Simulation summary

We ran RPBE//r2SCAN+rVV10 on a neutral P atom on N's site in clean Al-adatom AlN(000-1)-(2×2) surface (slab model with a 1.00 nm² lateral cell) (remark: r2SCAN+rVV10 missed its lab check) and found that its segregation energy E(adatom-bearing top-layer site) − E(atomic layer 5) is -2.46 eV, its ΔE(5 → 1, threefold site) for segregation between atomic layers (negative if favourable) is -1.86 eV and its segregation energy E$_{seg}$ in the third atomic layer relative to the fifth (negative if favourable) is -1.53 eV.